LAK on r2SCAN geometries predicts that a Zn atom (bonded to 3 O; to 4 O without the defect; 3.02 Å from the defect) at an O vacancy (charge 0; the missing O was bonded to 1 In, 1 Ga and 1 Zn; nearest metals Ga at 1.5 Å, In at 1.9 Å, Zn at 3.0 Å, Zn at 3.4 Å and Zn at 3.7 Å) in low-density a-InGaZnO4 (ρ = 5.24 g/cm³) (remark: such values missed their lab check; a learned potential made the glass) has a C_Q(⁶⁷Zn) of 48.7 MHz.